Simulation summary

compound, space group, case, method, result
Sn2ZrS6, -, sheet, LDA, computed electronic band gap 0.75 eV
Ga3SbN4, Cm, -, r2SCAN, electron band mass 0.36 m₀